Compound	Case	Theory	Remark	Bader charge on C in the ground state [e]
clean a-InGaZnO4 slab	C atom (bonded to 2 O, and to O of the surface) of intact adsorbed CO2, surface coverage 0.86 nm⁻²	r2SCAN on r2SCAN+rVV10 geometries	one small patch, and a learned potential made the glass; a bond of the surface opens	2.29